First-principles data

Within r2SCAN+rVV10, the 180° domain wall on (10-10) in wurtzite CuI (the zigzag inversion boundary IDB*, at -3% biaxial strain across the polar axis) is found to have a mean bond length of Cu (inside a domain) of 2.561 Å, a mean bond length of Cu (at the wall) of 2.622 Å and a mean bond length of Cu (at the moving wall's transition state) of 2.626 Å.

Within r2SCAN+rVV10, the (31-40)-oriented 180° domain wall in CuBr with the wurtzite structure (IDB* with kinks 3.5 u.c. apart, migration step = shift of the existing kinks, +3% biaxial strain ⊥ c) is found to have a mean bond length of Cu (inside a domain) of 2.458 Å, a mean bond length of Cu (at the wall) of 2.470 Å and a mean bond length of Cu (at the moving wall's transition state) of 2.466 Å.